formula & symmetry & case & functional & calculated band gap [eV] \\
\hline
Ba$_2$TiSnO$_6$ & Fm$\bar{3}$m, no. 225 & - & HISS & 5.3 \\
WAl$_2$ & Cmcm, no. 63 & - & HSE & 0.0 \\
PdV & Pm$\bar{3}$m, no. 221 & - & r2SCAN+rVV10 & 0.0 \\
ScSbSe$_3$ & P2$_1$/m, no. 11 & - & rVV10 & 0.7 \\
Li$_2$InGaSe$_4$ & I$\bar{4}$2m, no. 121 & - & r2SCANh & 2.3 \\
BaHBrCl & Pm, no. 6 & - & HISS+SOC & 6.8 \\
Ta2NbAsSb2 & Amm2 & - & HSE & 0.0 \\
LaPtIn3 & I4mm & -2% biaxial strain in the (001) plane & HISS & 0.0 \\